formula	symmetry	system	theory	result
ZnCoAsBr	R3m	(11-20) facet, film thickness 7.0 Å	LDA	work function 4.71 eV
ordered GaAs0.75P0.25	P-43m	-	PBE	formation energy -0.36 eV per atom
Hf6Al2CN	C2/m	(110) surface, 9.5 Å film	PBEsol	surface energy 2.53 J/m²
TiNbRu2	P4/mmm	(110) surface, 4.3 Å film	AM05	work function 3.98 eV